DFT results

formula & case & theory & remark & result \\
\hline
Me-amd overlayer on the Cu(111) surface & 0.9 nm² cell, Me-amd: N,N'-dimethylacetamidinate & r²SCAN+rVV10//rev-vdW-DF2 & not checked against measurements & mean formation energy per adsorbate at 1.1 per nm², referenced to CH$_4$(g), NH$_3$(g) and H$_2$(g) 4.06 eV; mean formation energy per adsorbate at 2.2 per nm², referenced to CH$_4$(g), NH$_3$(g) and H$_2$(g) 4.05 eV; mean formation energy per adsorbate at 3.3 per nm², referenced to CH$_4$(g), NH$_3$(g) and H$_2$(g) 4.20 eV; mean formation energy per adsorbate at 4.4 per nm², referenced to CH$_4$(g), NH$_3$(g) and H$_2$(g) 4.72 eV \\
P21/c monoclinic phase of HfO$_2$ with Er dopants at 12.5% of cation sites and charge-neutralizing O vacancies at 3.12% of sites & zero stress, one Hf$_{28}$Er$_4$O$_{62}$ special quasirandom structure (SQS) & r²SCAN & not checked against measurements & ε$_∞$ (mean) 4.43 \\
organosilicate glass (SiCOH) with one methyl group to each Si (modelled as Si22C22O33H66) & one Ne atom, at one cell's lowest site, centred 2.65 Å from the nearest atom of the undisturbed glass, closest contact Ne to H 2.66 Å & PBE0-D3(BJ) on r²SCAN+rVV10 geometries & not checked against measurements; the glass is a bond-switching model & solution energy (relative to the free gas, negative if bound) -0.08 eV \\
amorphous oxide with a metal composition of In:Ga:Zn = 2:1:1 & O atom (neighbours Zn at 1.88 Å (which has 4 O), Zn at 1.89 Å (4 O), In at 2.09 Å (6 O)), defect-free, melt-quenched sample 3, broadened by 1 eV, energy scale aligned to the experimental peak of ZnO & r²SCAN with a full core hole & such values missed their lab check; a learned potential made the glass & photon energy at which the O K-edge absorption cross section first reaches 0.25 Mb 531.85 eV; intensity-weighted mean energy of the O K-edge absorption (528–548 eV) 538.31 eV; position of the 1st of 2 absorption peaks at the O K edge 534.4 eV; absorption peak position E$_{peak}$ at the O K edge (peak 2 of 2) 537.5 eV \\
gaseous AlS & name: aluminium monosulfide & binary-encounter-Bethe (BEB) theory on Hartree-Fock orbitals with an ωB97M-V threshold & not checked against measurements & maximum total ionisation cross section by electron impact 8.30 Å²; energy of the electron-impact ionisation cross-section maximum 49 eV \\
one Cu atom on free-standing 1L 1H-MoS$_2$ with a 21.8°-misoriented 5-7 tilt boundary with Mo-Mo bonds & at its energetically most favourable site & r²SCAN+rVV10 & - & perpendicular distance from the mid-plane of the sheet 1.39 Å; Bader charge on the Cu atom 0.25 e; Cu magnetic moment (Hirshfeld) 0.00 μB; net magnetic moment (spin) 1 μB; shortest Cu-S distance 2.21 Å; shortest Cu-Mo distance 2.57 Å \\
an isolated pair of neutral K and Ge atoms & lowest electronic state found, spin-unrestricted & scalar-relativistic r²SCAN & - & expectation value of the S² operator with the atoms 0.2 Å apart 3.76; expectation value of the S² operator with the atoms 0.25 Å apart 3.75; expectation value of the S² operator with the atoms 0.3 Å apart 3.75; expectation value of the S² operator with the atoms 0.35 Å apart 0.75; expectation value of the S² operator with the atoms 0.4 Å apart 0.75; expectation value of the S² operator with the atoms 0.45 Å apart 3.76 \\
gaseous CH2ClI⁻ & doublet, in loosely held pieces, anion of: chloroiodomethane & ωB97X-D3(BJ) & - & Hirshfeld ρ$_s$(Cl) 0.17; Hirshfeld ρ$_s$(I) 0.00 \\
aqueous cleavage of the Si-N bond of Si(OH)3-N(SiH3)2 (a cluster model of silicon nitride) by water (helped by NH4⁺) & 3 extra explicit H2O, [etchant] = 1 M, associative pathway & LC-ωPBE-D3(BJ)/SMD//B3LYP-D4 & this method missed its lab check; ωB97M-V's Si-N barriers are far below those from measured etch rates & free energy of activation ΔG$_{act}$ (25 °C, max. rise from reactants or any prior minimum) 98.8 kJ mol⁻¹; lg(k/s⁻¹) per bond from Eyring theory at 25 °C and c(etchant) = 1 mol/L -4.5 \\
wurtzite GaN & Y–vacancy pair moving on the Ga sublattice, path: the lowest for long-range travel within one plane, charge -3 & r²SCAN & a rival form or path lies close; not checked against measurements & volume of migration, defined as +∂E$_m$/∂p 4.0 Å³; slope of migration energy vs. tensile biaxial strain in the (001) plane -147 meV/%; lowest (signed) strain coefficient of the migration energy among orientations, under uniaxial tension along [100] -58 meV/%; max. dE_m/dε over orientations (uniaxial stress ∥ [100], tensile ε > 0) -37 meV/% \\
Rh(C$_2$H$_4$)$_2$* → Rh(C$_2$H$_4$)* + C$_2$H$_4$* on Rh(111) & - & harmonic transition-state theory on rev-vdW-DF2 & this method missed its lab check on barriers & base-10 logarithm of the forward reaction rate constant in s⁻¹ at 200 °C 11.3; base-10 logarithm of the forward reaction rate constant in s⁻¹ at 300 °C 11.4; base-10 logarithm of the forward reaction rate constant in s⁻¹ at 400 °C 11.5; common logarithm of the rate constant of the back reaction in s⁻¹ per site, at 300 °C and unit coverages 10.2 \\
pair of neutral Cl and Re atoms in vacuum & chlorine projectile, rhenium target at rest, energies in the laboratory system, classical scattering by the repulsive branch of the lowest state identified & scalar-relativistic r²SCAN & not checked against measurements & nuclear contribution to the stopping cross section at 119 eV 131 eV Å²; nuclear contribution to the stopping cross section at 357 eV 247 eV Å²; nuclear contribution to the stopping cross section at 1190 eV 442 eV Å²; nuclear contribution to the stopping cross section at 3571 eV 683 eV Å² \\